Calculated properties

Q: What does BLYP give for trigonal Cd6SeSTe4 (space group P3, #143)?
A: The E_f is -0.58 eV per atom.

Q: What does AM05 give for the cubic VNiSi (110) surface (space group F-43m, #216) (slab thickness = 7.7 Å) (remark: doubtful: the gap is so narrow that the bands may be crossed or inverted)?
A: The calculated VBM–CBM gap is 0.02 eV.

Q: What does PBE+D3(BJ) give for an ultrathin sheet of β-hafnium nitride iodide (thickness 1 layer)?
A: The average nearest-neighbor distance is 2.443 Å, the distance between the outermost atomic planes is 6.930 Å and the a is 3.676 Å.

Q: What does PBE+D3(BJ) give for a thin film exposing the (100) face of barium hydride chloride (thickness ~9 Å, Ca replacing the outermost Ba atoms)?
A: The E_vac − E_CBM is 2.13 eV.